Calculated properties

The reaction N(surface) + 3 HCl(g) → 3 Cl(surface) + NH3(g) on initially bare β-Si3N4(10-10), after replacing 4.5 N per nm² by 3 Cl each (1.32 nm² cell) was studied in RPBE//r²SCAN+rVV10 (remark: not checked against measurements; a rebuilt layer, which a real surface needn't reach), where its cumulative average reaction energy up to this coverage, starting from zero equals -3.63 eV and its average ΔE of reaction over the coverage range from 3.0 per nm² to the present coverage equals -3.13 eV.
Within r²SCAN+rVV10, the reaction 1/2 H2(g) → H(surface) on initially clean diamond(100)-(2×1) with symmetric dimers after adsorption of 4.0 H atoms per nm² (lateral cell area of 1.01 nm²) (remark: this method missed its lab check on metals; r2SCAN+rVV10's magnetism here may be an artefact) is found to have a cumulative average reaction energy up to this coverage, starting from zero of -2.08 eV and an average ΔE of reaction over the coverage range from 2.0 per nm² to the present coverage of -2.07 eV.
The reaction H(g) → H(surface) on Ni(111) slab, initially bare, with H surface coverage of 28.9 atoms per square nanometre (lateral cell area of 0.62 nm²) was studied in RPBE//r²SCAN+rVV10 (remark: r2SCAN+rVV10 missed its lab check; its electronic state is in doubt), where its cumulative average reaction energy up to this coverage, starting from zero equals -2.42 eV.
The reaction HF(g) → HF(surface, split or whole) on hydroxyl-covered MgO(111) with a starting bridging OH coverage of 13.1 nm⁻², after HF adsorption to 1.1 nm⁻² (lateral cell area of 0.92 nm²) was studied in rev-vdW-DF2//r²SCAN+rVV10 (remark: not checked against measurements; a rebuilt layer, which a real surface needn't reach), where its cumulative average reaction energy up to this coverage, starting from zero equals -1.48 eV.